- Nb₃AsP₆O₂₄ (R3): HSE06 hybrid DFT calculated band gap 3.17 eV
- YCuC (C2/m): HSE06 hybrid DFT calculated band gap 0.00 eV
- Zr₂NbCo₂ (Immm): r2SCAN meta-GGA calculated band gap 0.00 eV
- Ba₂YScS₅ (Cmc2₁): HSE06 hybrid DFT calculated band gap 2.73 eV